Calculated properties

a-InGaZnO₄ model prepared by cooling at 270 K/ps, In atom (bonded to 5 O and 1 H; to 6 O without the defect; 1.93 Å from the defect) at an O vacancy holding two H (charge +2; as one H on metal and a hydroxyl; the missing O was bonded to 2 In and 2 Ga; nearest metals Ga at 1.8 Å, In at 2.0 Å, Ga at 2.4 Å, In at 2.6 Å and In at 3.7 Å) by HSE06 on r2SCAN geometries (remark: such values missed their lab check, which had only other elements; a learned potential made the glass) → quadrupole coupling C_Q of ¹¹⁵In -147 MHz